[PBEsol on HSE06 geometries] ordered Hf0.5Zr0.5O2 [Pc], Y_Hf–H_i complex, polar orthorhombic phase, Hf and Zr in alternate (001) planes, charge +1, spin 1/2, about C1 symmetry, nucleus: Zr with 7 O at 2.06 to 2.24 Å, 2.16 Å from the atom with the most spin (remark: the isotropic part lacks core polarization): axial ⁹¹Zr hyperfine coupling b (A∥ = a + 2b) = -0.31 MHz
[DD-PBE0 on HSE06 geometries] monoclinic ZrO2 [P21/c], Pb on Zr's site, charge -1, spin 1/2, about C1 symmetry, nucleus: Zr with 7 O at 2.00 to 2.28 Å, 3.95 Å from the atom with the most spin (remark: this charge is never the stable one; the isotropic part lacks core polarization): axial ⁹¹Zr hyperfine coupling b (A∥ = a + 2b) = -1.08 MHz
[DFT-HSE06] ZrSiO4 [I41/amd], vacancy of O next to a vacancy of O, charge +1, spin 1/2, about C2v symmetry, nucleus: Zr with 6 O at 2.11 to 2.23 Å, 2.95 Å from the atom with the most spin (remark: hardly checked against measurements for such a metal; the orbital term is left out, and may be large; the isotropic part lacks core polarization): axial ⁹¹Zr hyperfine coupling b (A∥ = a + 2b) = -4.31 MHz